Calculated properties

[optB88-vdW] ScGe2SbS5 (P3m1): directionally averaged hole effective mass (harmonic mean) = 0.957 m_e
[r²SCAN] SnSiGeO6 (P1): effective mass of electrons = 0.48 m_e
[PBEsol] CdInAlO4(11-20) surface (R3m), 5.0 Å film: valence band maximum below the vacuum level = 5.5 eV
[PBE] O3-NaCrO2 (R-3m), F atom occupying an O lattice site (F_O), 1 in 14 (remark: not the ground state): total spin moment ms of the cell = 22 μB, maximum site-projected spin moment = 3.040 μB
[r²SCAN] rhombohedral Sb (R-3m), substitutional Te dopant (Te_Sb), 1 in 32: density of states within about 0.4 eV of the Fermi energy = 0.223 states/eV per atom
[rSCAN] Au(001) surface, 12.4 Å film (remark: doubtful: it includes the strain energy of another functional's geometry): surface energy per unit area = 1.0 J/m2 [experiment: Au (Fm-3m): mean surface energy 1.39 J/m² (polycrystal)]
[PET-OMat-S+D3(BJ) (machine-learned potential)] Al2CS (P3m1), Ga atom occupying an Al lattice site (Ga_Al) (4-fold site), 1 in 18: substitution energy E_sub = 0.8 eV
[MACE-MPA-0 (machine-learned potential)] SnSiGeC (Pmm2): volume per atom = 18 A^3/atom
[PET-OMat-S (machine-learned potential)] Ga3AlInAsSb4 (Cm): bulk elastic modulus = 45 GPa
[vdW-DF-cx] HfZrN2(11-20) surface (P-6m2), 4.7 Å film: E_vac − EF = 3.2 eV
[PET-OMAD-S (machine-learned potential)] MgCdHgTe3 (Imm2): formation energy = -0.4 eV/atom
[rev-vdW-DF2] PbHgSe2 (R3m), two-dimensional (2D) nanosheet, 2 layers (remark: doubtful: the gap is so narrow that the bands may be crossed or inverted): theoretical band gap = 0.1 eV
[PBEsol] Ti2WMoSi4 (Pmm2): density of states within about 0.4 eV of the Fermi energy = 0.448 states/eV per atom
[PBE] Sc2InGaO6 (R3), neutral vacancy on the O sublattice (V_O) (site 2 of 2), 40-atom cell, from the pure elements: defect formation energy = 4.3 eV
[PET-MAD-S 1.6 (machine-learned potential)] TaRu2Al (P4/mmm): bulk elastic modulus = 204 GPa
[PBEsol] PtCuSn2(010) surface (Pnnm), 3.5 Å film: E_vac − EF = 4.4 eV
[r²SCAN] HfZrN(100) surface (Cmmm), 11.2 Å film: density of states within about 0.2 eV of the Fermi energy = 0.605 states/eV per atom
[GFN1-xTB (tight binding)] Ta2NbSi9C12 (P31m): density of states within about 0.4 eV of the Fermi energy = 0.380 states/eV per atom, mixing energy relative to TaSi3C4 and NbSi3C4 in the P3m1 structure = -13.38 meV/atom
[LDA] YInSSe2 (R3m), sheet, 1 layer (remark: doubtful): valence band maximum below the vacuum level = 7.1 eV
[r²SCAN] HfZrTi2N4 (I-4m2), Mo atom occupying a Ti lattice site (Mo_Ti) (site 1 of 2), 1 in 8: density of states within about 0.4 eV of the Fermi energy = 0.394 states/eV per atom
[PBE+D3(BJ)] Sn4SeS7 (P3m1): volume per atom = 23 A^3/atom
[PBE+D3(BJ)] GaAlNP(11-20) surface (R3m), 7.1 Å film: valence band maximum below the vacuum level = 5.4 eV
[r²SCAN] A15 V3Si (Pm-3n), neutral V-on-Si antisite, 32-atom cell (remark: doubtful: the average over energy may be far from the value at the Fermi level itself, and can even change the other way): density of states within about 0.4 eV of the Fermi energy = 1.059 states/eV per atom
[PET-OMAD-S (machine-learned potential)] Mo3WSi8 (Immm): formation energy = -0.6 eV/atom